Simulation summary

| Compound | Space group | System | Functional | Remark | Result |
|---|---|---|---|---|---|
| gaseous Ni(dmamp)2 | - | name: bis(1-dimethylamino-2-methyl-2-propoxo)nickel | r2SCAN-D4//ωB97X-D3(BJ) | not checked against measurements | vertical ionization potential 5.91 eV; adiabatic ionization potential 5.64 eV; adiabatic electron affinity 0.06 eV; vertical electron detachment energy of the anion 0.66 eV |
| NbSi2 | P6222 | niobium self-interstitial (Nb_{i}) | LAK + defect scattering theory | not checked against measurements; less reliable, as a host atom has left its site | isotropic average of the dilute-limit defect resistivity per at.% 75.5 μΩ cm per at.% |
| gas-phase dissociative electron attachment e⁻ + WO2(NMe2)2 → WO(NMe2)2⁻ + O | - | - | r2SCAN-D4//ωB97X-D3(BJ) | not checked against measurements | thermodynamic energy threshold E_thr at 0 K 7.19 eV |
| Ru(0001) (clean surface) | - | tricarbonyl(trimethylenemethane)ruthenium adsorbed on a full inhibitor layer of acetylacetone (enol) (bound by Hacac → C5H7O2* + ½ H2; 2.5 per nm²), in-plane cell area 1.57 nm² | transition-state theory on optB88-vdW//r2SCAN+rVV10 | not checked against measurements; with estimated vibrations | Arrhenius E_a for molecular desorption at 250 °C 0.58 eV; log10(k_des/s⁻¹) for molecular desorption at 150 °C 10.7; log10(k_des/s⁻¹) for molecular desorption at 250 °C 12.0; log10(k_des/s⁻¹) for molecular desorption at 350 °C 12.9 |
| α-cristobalite SiO2(101) with 4.9 single silanols per nm² | - | N atom (in C2H7AlN; bonded to 2 H and Al; accepting an H bond from O) of the adsorbed product of the step O-AlEt2* + NH3 → O-AlEt(NH2)* + C2H6 (earlier: AlEt3 monomer binds at O-H and loses Et as C2H6), coverage 0.61 per nm² | r2SCAN+rVV10 | the product may have lower forms | d(N–H) 1.01 Å; d(N–Al) 1.85 Å; d(H···A) of the H-bond accepted from O 1.62 Å; Δz above the uppermost heavy atom of the adsorbate-free surface 1.3 Å |
| gaseous AlMe3(NMe3) | - | name: trimethyl(trimethylamine)aluminium | PBE0-D3(BJ)//ωB97X-D3(BJ) | not checked against measurements | vertical ionization potential 8.54 eV; adiabatic ionization potential 7.67 eV |
| gaseous ZrF4(NHMe2) | - | name: (dimethylamine)tetrafluorozirconium | binary-encounter-Bethe (BEB) theory on Hartree-Fock orbitals with an ωB97M-V threshold | not checked against measurements; Hartree-Fock's electronic state may differ from DFT's | total ionization cross section at an incident electron energy of 12 eV 0.0640 Å²; total ionization cross section at an incident electron energy of 15 eV 0.319 Å²; total ionization cross section at an incident electron energy of 20 eV 2.17 Å²; total ionization cross section at an incident electron energy of 30 eV 6.68 Å²; total ionization cross section at an incident electron energy of 50 eV 11.4 Å²; total ionization cross section at an incident electron energy of 70 eV 13.3 Å² |
| non-crystalline In–Ga–Zn oxide with [In]:[Ga]:[Zn] = 4:1:1 | - | O atom (bonded to 3 In; 3.93 Å from the defect) at interstitial H (charge +1; as a hydroxyl; nearest metals In at 2.7 Å, In at 2.7 Å, In at 2.8 Å, In at 3.0 Å and In at 3.1 Å) | HSE06 on r2SCAN geometries | such values missed their lab check; a learned potential made the glass; the structure isn't a minimum in HSE06; includes a lasting rearrangement of the glass | ¹⁷O quadrupole coupling C_Q (eQV_zz/h) 5.78 MHz |